Crystal & Space group & Case & Method & DOS within ~0.2 eV of E_F [states/eV per atom] & Average v_F [10⁵ m/s] \\
\hline
HfZr & P-6m2 & at 4.5 GPa & PBE & 0.890 & 3.092 \\